crystal  case  theory  remark  result
reaction Rh(CH2CHCHCH2)(Cp)* + O* → Rh(CH2CHCHCH2)* + cyclo[CH(O)CHCHCHCH]* on Rh(211)  -  harmonic transition-state theory on r2SCAN+rVV10//rev-vdW-DF2  the same calculation in rev-vdW-DF2 missed its lab check on barriers; the path may rise further; a much lower path may exist; only an estimate, as no saddle converged; the slab's lower magnetic state isn't used  base-10 logarithm of the per-site forward rate constant in s⁻¹ at 200 °C and unit coverages -17.1; base-10 logarithm of the per-site forward rate constant in s⁻¹ at 300 °C and unit coverages -12.1; base-10 logarithm of the per-site forward rate constant in s⁻¹ at 400 °C and unit coverages -8.6; log10 of the site-normalized backward rate constant in s⁻¹ at unit coverages, 300 °C -13.0
AlHF₂* dissociation to AlHF* + F* at the (111) surface of iridium  -  harmonic transition-state theory on RPBE//rev-vdW-DF2  a bond is so stretched that an adsorbate may be little more than its pieces; no saddle was found on the path  log10 k_fwd (s⁻¹) at 200 °C 1.2; log10 k_fwd (s⁻¹) at 300 °C 3.4; log10 k_fwd (s⁻¹) at 400 °C 4.9
the reaction Ru(Me-amd)2(CO)2* + H* → Ru(Me-amd)(CO)2* + HMe-amd* on Ru(0001)  HMe-amd: N,N'-dimethylacetamidine, Me-amd: N,N'-dimethylacetamidinate  harmonic transition-state theory on optB88-vdW//rev-vdW-DF2  the same calculation in rev-vdW-DF2 missed its lab check on barriers; the saddle is only one stage's, and another may be higher; the barrier may be far too high, as the path may not begin at the reactant's lowest pose; DFT didn't follow the whole path  base-10 logarithm of the per-site forward rate constant in s⁻¹ at 200 °C and unit coverages -4.3; base-10 logarithm of the per-site forward rate constant in s⁻¹ at 300 °C and unit coverages -0.8; base-10 logarithm of the per-site forward rate constant in s⁻¹ at 400 °C and unit coverages 1.6